Calculated properties

* nickel zirconium telluride (NiZr2Te4) (space group Cm): hybrid DFT (HSE06) calculated E_gap 0.00 eV
* La2STe2 (space group Ibam): r2SCAN+rVV10 calculated E_gap 0.51 eV